{"compound": "the reaction MoF6* → MoF5* + F* on Mo(110) precovered with 14.3 Zn per nm²", "system": "1.12 nm² cell", "method": "RPBE//rev-vdW-DF2", "remark": "DFT didn't follow the whole path; the clean surface's value is doubtful; it binds differently on the clean surface", "ΔETS relative to the clean surface (gas-phase reference for both) [eV]": 1.41}
{"compound": "reaction H2* → 2 H* on Ni/Si-terminated NiSi(111) precovered with 2.6 Si per nm²", "system": "supercell area of 1.16 nm²", "method": "rev-vdW-DF2", "remark": "this method missed its lab check on clean surfaces' barriers; it binds differently on the clean surface", "ΔETS relative to the clean surface (gas-phase reference for both) [eV]": 0.32}